MACE-MPA-0 (machine-learned potential) predicts that NiRhV$_2$ (#63) (uniaxial [100] strain of +3%) has an E$_{strain}$ of 1.354 meV per atom and an axial stress under uniaxial loading (tensile positive) of 1.145 GPa.